DFT-PBEsol run on RhRuCaAs₂ in I4̄m2 finished: electron-phonon resistivity at 300 K = 36 micro-ohm cm
DFT-PBEsol run on GaLi₃Ca₂ in Cm, in the Ca₂Au₃Ga lattice finished: electron-phonon resistivity at 300 K = 92 micro-ohm cm
DFT-r2SCAN run on Zn₂Au₃Ta in P4/mmm, in the TaCu₃Zn₂ lattice finished: electron-phonon resistivity at 300 K = 6 micro-ohm cm
DFT-r2SCAN run on YScCTe in P-3m1 (remark: doubtful) finished: electron-phonon resistivity at 300 K = 72 micro-ohm cm
DFT-r2SCAN run on TaSi2 in Cmcm finished: electron-phonon resistivity at 300 K = 33 micro-ohm cm [experiment: TaSi2 (P6222): resistivity 46 μΩ cm (silicide on bulk Si)]
DFT-PBEsol run on Ga₂NP in R3m, +2% axial strain along [11̄00] at fixed cross-section (remark: doubtful) finished: electron-phonon resistivity at 300 K = 52 micro-ohm cm
DFT-PBEsol run on ZnCu₂Sc₂ in Immm finished: electron-phonon resistivity at 300 K = 36 micro-ohm cm
DFT-PBEsol run on Ga₃NAs₂ in P3m1, 6 GPa (remark: doubtful) finished: electron-phonon resistivity at 300 K = 70 micro-ohm cm
DFT-PBEsol run on W₃Ta in P4/nmm finished: electron-phonon resistivity at 300 K = 4 micro-ohm cm
DFT-r2SCAN run on ZrAl in P3̄m1 (remark: doubtful) finished: electron-phonon resistivity at 300 K = 55 micro-ohm cm [experiment: ZrAl (Cmcm): resistivity 105 μΩ cm (293 K)]
DFT-PBEsol run on SnTa in P2₁3 finished: electron-phonon resistivity at 300 K = 29 micro-ohm cm
DFT-r2SCAN run on hcp Hf, ε_biax = +1% in the (101̄0) plane, all other strains zero finished: electron-phonon resistivity at 300 K = 29 micro-ohm cm [experiment: unstrained Hf (hcp, P63/mmc): resistivity 32 μΩ cm]